Simulation summary

compound & system & functional & remark & reaction energy for separately adsorbed reactants and products [eV] \\
\hline
reaction cyclo[C(CH(CH3)2)CHCH2C(CH3)CHCH]* → cymene* + H* on Ru(0001) & cymene: p-cymene & optB88-vdW//rev-vdW-DF2 & not checked against measurements & -0.61 \\
reaction Mo(Cp)* → Mo(cyclo[CCHCHCHCH])* + H* on Mo(111) & - & optB88-vdW//rev-vdW-DF2 & this method puts whole depositions too far uphill & 0.32 \\